Simulation summary

Q: What does DFT (r2SCAN) give for Sc4Ru3Pd [No. 65]?
A: The density of states within about 0.2 eV of the Fermi level is 0.483 states/eV per atom.

Q: What does DFT-PBEsol give for Hf2ZrTiN4 [No. 12]?
A: The density of states within about 0.2 eV of the Fermi level is 0.356 states/eV per atom.